Computed values

splitting of chemisorbed AlH2F into adsorbed AlH2 and a fluorine adatom on Al-terminated Ni2Al3(10-11)
functional: rev-vdW-DF2
remark: this method puts whole depositions too far uphill
energy change of the surface reaction, each species adsorbed on its own: 0.07 eV

the reaction RhCl(CO)* → RhCl* + CO* on Rh(211) precovered with 5.6 CO per nm², 1.07 nm² cell
functional: RPBE//rev-vdW-DF2
remark: this method puts whole depositions too far uphill; an adsorbed state may be short-lived
energy change of the surface reaction, each species adsorbed on its own: 0.03 eV

otherwise adsorbate-free Si(111)-2×2 with adatoms, reaction F* + H* → HF(g) (recombinative desorption) at an adatom and the nearest rest atom (Si-F and Si-H), slab model with a 1.54 nm² lateral cell
functional: HSE06-D3(BJ)//r2SCAN+rVV10
remark: not checked against measurements
reaction energy with products at infinite separation: 2.89 eV
pre-desorption reaction energy (to adsorbed products): 2.50 eV
energy of desorption of the gaseous product: 0.39 eV

MoSi2(110) surface step SiCl2CH3(a) → SiClCH3(a) + Cl(a) (tetragonal phase, Mo/Si-terminated)
functional: r2SCAN+rVV10//rev-vdW-DF2
remark: not checked against measurements
energy change of the surface reaction, each species adsorbed on its own: -0.35 eV

decomposition of chemisorbed or physisorbed CHCOH to surface-bound CCOH and H on Al/Ru-terminated RuAl(110)
functional: RPBE//rev-vdW-DF2
remark: not checked against measurements
energy change of the surface reaction, each species adsorbed on its own: 0.14 eV

Ge(111), with one F on each top Ge atom, etch step (*Ge)2GeF2 + Cl2(g) → (*Ge)GeClF2 + *GeCl (Cl2 breaking the Ge-Ge back bond; once the site has reacted with 1 F2), 1.25 nm² cell
functional: rev-vdW-DF2//r2SCAN+rVV10
remark: not checked against measurements; an adsorbed atom starts beneath the surface; other bonds change too
reaction energy with the separated reactants as the zero of energy: -1.47 eV

reaction CHC* → CH* + C* on Al-terminated D023-ZrAl3(110)
functional: optB88-vdW//rev-vdW-DF2
remark: not checked against measurements
energy change of the surface reaction, each species adsorbed on its own: -0.14 eV

the reaction CH3CHCHC* → CH2CHCHC* + H* on Ir(100)
functional: rev-vdW-DF2
remark: not checked against measurements
energy change of the surface reaction, each species adsorbed on its own: -0.27 eV

reaction CN* → C* + N* on Al/Cu-terminated θ-CuAl2(101)
functional: rev-vdW-DF2
remark: not checked against measurements; the surface itself rearranges
energy change of the surface reaction, each species adsorbed on its own: -0.63 eV

elementary step NH3* + F* → NH2* + HF* on Co/Si-terminated CoSi2(110)
functional: rev-vdW-DF2
remark: not checked against measurements
energy change of the surface reaction, each species adsorbed on its own: 0.95 eV

reaction Al(acac)Cl2* → AlCl2* + acac* on Al/Cu-terminated η2-CuAl(001) (axes b < c < a), acac: acetylacetonate
functional: rev-vdW-DF2
remark: this method puts whole depositions too far uphill
energy change of the surface reaction, each species adsorbed on its own: 0.91 eV

AlH(N(CH3)3)* decomposition to AlH* and N(CH3)3* on the aluminum-terminated (100) surface of NiAl
functional: r2SCAN+rVV10//rev-vdW-DF2
remark: this method puts whole depositions too far uphill
energy change of the surface reaction, each species adsorbed on its own: 0.05 eV